Simulation summary

Task: estimate the LDA result for ordered Ba0.5Sr0.5Ca2P2 [C2/m].
Answer: energy of mixing from BaCa2P2 and SrCa2P2 in the P-3m1 structure 6.381 meV/atom